a photodiode's simulation (drift-diffusion from r2SCAN+rVV10 and HSE06, with an input set by hand) gives lutetium aluminum carbide (LuAl<sub>3</sub>C<sub>3</sub>) (P6<sub>3</sub>/mmc) (wavelength: 670, thickness: 2500, diameter: 30, bias: 5, gap: HSE06, bands: semilocal, permittivity: 25) (remark: with an input set by hand) a quantum efficiency under 670 nm illumination of 0.00 % and a product of 3 dB bandwidth and QE of 0.00 GHz.
a photodiode's simulation (drift-diffusion from r2SCAN+rVV10 and HSE06, with an input set by hand) predicts that cesium selenide (Cs<sub>2</sub>Se<sub>3</sub>) (Cmc2<sub>1</sub>) (wavelength: 670, thickness: 2000, diameter: 20, bias: 3, gap: HSE06, bands: semilocal, shift: 0.5) (remark: with an input set by hand) has a quantum efficiency under 670 nm illumination of 0.00 % and a product of 3 dB bandwidth and QE of 0.00 GHz.